Calculated properties

Compound & Symmetry & Case & Theory & Remark & Highest-frequency Γ mode without LO–TO splitting [cm⁻¹] \\
\hline
A15 Mo₃Ir & - & at 2.5 GPa & r²SCAN & without LO-TO splitting & 277 \\
rhombohedral Ca₂OS & R3̄m, rhombohedral & - & MACE-MPA-0 (machine-learned potential) & without LO-TO splitting & 322 \\
trigonal Hg₂SeTe & P3m1, trigonal & - & r²SCAN & without LO-TO splitting & 168 \\
cubic TiNiCuAl & F4̄3m, cubic & at 8 GPa & HSE & without LO-TO splitting & 335 \\
tetragonal VCuAl₂ & P4/mmm, tetragonal & - & GGA-PBEsol & without LO-TO splitting & 391 \\
tetragonal KNa₄CuO₂Se & P4/mmm, tetragonal & - & GGA-PBEsol & without LO-TO splitting & 654 \\
tetragonal Cs₃AuCl₂ & I4/mmm, tetragonal & - & HSE & without LO-TO splitting & 109 \\
orthorhombic Sc₂HfN & Immm, orthorhombic & +2.4% biaxial strain in the (001) plane & r²SCAN & without LO-TO splitting & 488 \\
orthorhombic Ti₅Ir & Cmmm, orthorhombic & - & HISS & without LO-TO splitting & 280 \\
TiRu2AgAl2 & Cmmm & - & r²SCAN & without LO-TO splitting & 340 \\
trigonal Hf₂Nb₄CN₅ & P3m1, trigonal & - & PET-MAD-S 1.6 (machine-learned potential) & without LO-TO splitting & 623 \\
orthorhombic Al₄NAs₃ & Amm2, orthorhombic & - & HSE & without LO-TO splitting & 561 \\
rhombohedral TiMoS₄ & R3m, rhombohedral & -0.8% uniaxial strain along [1-100] & rVV10 & without LO-TO splitting & 425 \\
rhombohedral H₄GeNCl₃ & R3, rhombohedral & at 0.5 GPa & LDA & without LO-TO splitting & 3240 \\
orthorhombic LaHf₂CoIr & Cmcm, orthorhombic & - & r²SCAN & without LO-TO splitting & 210 \\
Cd4SSe3 & Pm & - & HSE & without LO-TO splitting & 260 \\
tetragonal Ti₂Pt₃ & I4/mmm, tetragonal & - & PET-OMat-S (machine-learned potential) & without LO-TO splitting & 260 \\
rhombohedral CsIF₆ & R3̄, rhombohedral & +2% biaxial strain in the (10-10) plane, other dimensions held & GGA-PBEsol & without LO-TO splitting & 556 \\
cubic LiTiCu₄ & F4̄3m, cubic & - & HSE & without LO-TO splitting & 350 \\
hexagonal NiIn & P6/mmm, hexagonal & on the lattice of CuIn & HSEsol & without LO-TO splitting & 216 \\
rhombohedral Ba₃Cd₃SbAs₂H₃ & R3, rhombohedral & - & r²SCAN & without LO-TO splitting & 1054 \\
Ti4N3 & I4/mmm & - & GGA-PBEsol & without LO-TO splitting & 689 \\
monoclinic KTlS & P2₁/m, monoclinic & - & LDA & without LO-TO splitting & 215 \\
Zn7S2Te5 & R3m & - & GGA-PBEsol & without LO-TO splitting & 316 \\
Cd2SnPbPBi3 & P1 & on the lattice of Cd2SnPbPSb3 & PET-OMAD-S (machine-learned potential) & doubtful: the cells may differ in a second way, such as a distortion that only some of them made, so their differences needn't come from the stated change; without LO-TO splitting & 325 \\
monoclinic Cd₃Hg₂Se₃Te₂ & Cm, monoclinic & - & GGA-PBEsol & without LO-TO splitting & 185 \\
tetragonal InGa₂P₃ & I4̄m2, tetragonal & +2.4% biaxial strain in the (001) plane & GGA-PBEsol & without LO-TO splitting & 343 \\
orthorhombic B₄PAsSb₂ & Pmm2, orthorhombic & at 6 GPa & PET-MAD-S 1.6 (machine-learned potential) & without LO-TO splitting & 770 \\
Sr2AuAs & R3m & - & MACE-MPA-0 (machine-learned potential) & without LO-TO splitting & 146 \\
Cd3In & Pm-3m & - & HSEsol & without LO-TO splitting & 122 \\
monoclinic IrN₂ & P2₁/c, monoclinic & -0.75% uniaxial strain along [100] & r²SCAN & without LO-TO splitting & 892 \\
orthorhombic Li₂SiSSe₂ & Imm2, orthorhombic & - & HSE & without LO-TO splitting & 498 \\